DFT results

* Ga3Bi in P4mm, In substituting for Bi, 1 in 8: PET-OMat-S (machine-learned potential) (remark: doubtful: it relaxed to a cell whose proportions differ from the given one's by over 8%) substitutional energy -0.11 eV
* orthorhombic Sr2MnNi3Ge4 in C222, no. 21, Zn-for-Ni substitution (5-fold site), 1 of 9 replaced: PET-OMat-S (machine-learned potential) substitutional energy 0.27 eV
* tetragonal Sc9ZrIn2 in P4/mmm, no. 123, Hf-for-Sc substitution (site 1 of 4), 1 of 18 replaced: PBEsol+SOC substitutional energy 0.00 eV
* Sc3SiTe2 in C2/m, Sn substituting for Si, 1 in 6: DFT-PBEsol substitutional energy 0.39 eV